Simulation summary

Q: What does HSE give for KLiUTe3 [Cmcm]?
A: The calculated energy gap is 1.73 eV.

Task: estimate the r²SCAN result for LiPd₆Bi [P4/mmm].
Answer: calculated energy gap 0.00 eV

Task: estimate the HSE result for Ba₂V₅O₉ [P4/mmm].
Answer: calculated energy gap 0.96 eV

Task: estimate the HSE result for Na2Cd3O4 [C2/m].
Answer: calculated energy gap 1.18 eV

Q: What does r²SCAN give for DyCu4Au [F-43m] (remark: 4f levels left out)?
A: The calculated energy gap is 0.00 eV.

Q: What does r²SCAN give for HfGaSn [Cmcm]?
A: The calculated energy gap is 0.00 eV.

Q: What does HSE give for KLiScBr5 [C2/c]?
A: The calculated energy gap is 4.30 eV.

Task: estimate the HSE result for Ra₂MnUO₆ [Fm3̄m].
Answer: calculated energy gap 2.51 eV

Task: estimate the HSE result for Li3ScP2 [P-3m1].
Answer: calculated energy gap 0.44 eV

Task: estimate the HSE result for CsAg2BrCl2 [P21/m].
Answer: calculated energy gap 3.30 eV

Q: What does HSE give for RbCu₂OsCl₈ [P1̄]?
A: The calculated energy gap is 0.67 eV.

Task: estimate the HSE result for Na6CdGe2 [C2/m].
Answer: calculated energy gap 0.00 eV

Q: What does HSE give for Ag2AuInBr6 [R3]?
A: The calculated energy gap is 2.10 eV.

Q: What does HSE give for Tl₄Zn₃F₁₀ [I4/mmm]?
A: The calculated energy gap is 4.81 eV.

Task: estimate the r²SCAN result for Ti₂VZnC [P4/mmm].
Answer: calculated energy gap 0.00 eV

Task: estimate the HSE result for K₂ZnMnF₆ [Fm3̄m].
Answer: calculated energy gap 4.61 eV